DFT results

the gas-phase ligand exchange WO2Cl2 + Al(C2H5)3 → WO2(C2H5)Cl + Al(C2H5)2Cl / ωB97X-D3(BJ) / length of the reacting W–Cl bond in the first reactant 2.25 Å / Mayer bond order of the first reactant's reacting tungsten–chlorine bond 1.09 / Hirshfeld charge of W in the first reactant 0.78 e / bond distance d(Al–C) (reactant 2, reacting bond) 1.96 Å / BO_Mayer(Al–C) of the reacting bond in reactant 2 1.03 / Al Hirshfeld charge (reactant 2) 0.57 e